Calculated properties

- RbLaCu4O8 (space group No. 50): HSE06 magnetic moment 0.00 Bohr magnetons per atom